First-principles data

r²SCAN gives As4Mg (#14) a shear modulus of 31 GPa and a Young's modulus of 77 GPa.
r²SCAN predicts that BiLa3O7 (#63) has a shear modulus of 65 GPa and a Young's modulus of 167 GPa.
r²SCAN gives antifluorite Be2Si a shear modulus of 60 GPa and a Young's modulus of 150 GPa.
GGA-PBEsol predicts that ordered Zr0.5Ti0.5 (#51) has a shear modulus of 35 GPa and a Young's modulus of 94 GPa.
r²SCAN predicts that Mg31O32Zn (#221) has a shear modulus of 133 GPa and a Young's modulus of 315 GPa.
r²SCAN predicts that Li2O2 (#12) has a shear modulus of 38 GPa and a Young's modulus of 97 GPa.
GGA-PBEsol gives HfN8TaZr6 (#225) a shear modulus of 162 GPa and a Young's modulus of 408 GPa.
r²SCAN+U gives Ni3O14Y4Zr (#166) a shear modulus of 110 GPa and a Young's modulus of 279 GPa.
r²SCAN+U gives Co4NbO7Tl (#186) a shear modulus of 39 GPa and a Young's modulus of 108 GPa.
r²SCAN+rVV10 gives AsIZn2 (#122) a shear modulus of 19 GPa and a Young's modulus of 50 GPa.
r²SCAN gives N4PY3 (#160) a shear modulus of 87 GPa and a Young's modulus of 218 GPa.
r²SCAN predicts that B4SSc4Si (#187) has a shear modulus of 119 GPa and a Young's modulus of 280 GPa.
r²SCAN predicts that CaCu2Sn2Y (#156) has a shear modulus of 42 GPa and a Young's modulus of 102 GPa.
r²SCAN predicts that BiPd (#194) has a shear modulus of 26 GPa and a Young's modulus of 72 GPa.
r²SCAN predicts that wolframite InTaO4 (P2/c) has a shear modulus of 76 GPa and a Young's modulus of 202 GPa.
r²SCAN predicts that Sr2LaBiAlO4 (P4/nmm) has a shear modulus of 48 GPa and a Young's modulus of 120 GPa.
Measurements on O2Sn (P42/mnm) find a shear modulus of 101.8 GPa (rutile) and a Young's modulus of 236 GPa (298 K). r²SCAN+rVV10 predicts that rutile O2Sn (#136) has a shear modulus of 98 GPa and a Young's modulus of 256 GPa.
GGA-PBEsol gives InS2Tl-II (#166) a shear modulus of 25 GPa and a Young's modulus of 66 GPa.
r²SCAN gives BeGeLi2S4 (#20) a shear modulus of 20 GPa and a Young's modulus of 53 GPa.
r²SCAN gives Ag2GaBSe4 (I-4) a shear modulus of 15 GPa and a Young's modulus of 42 GPa.
r²SCAN predicts that Ac4Mg3Cd5Al8 (P-4m2) has a shear modulus of 43 GPa and a Young's modulus of 104 GPa.
r²SCAN+rVV10 predicts that BePRb (#62) has a shear modulus of 17 GPa and a Young's modulus of 43 GPa.
r²SCAN predicts that Cs2PbSi (P-42c) has a shear modulus of 5 GPa and a Young's modulus of 12 GPa.
r²SCAN+rVV10 gives Cu3Ge4Mg4Zn (#215) a shear modulus of 40 GPa and a Young's modulus of 104 GPa.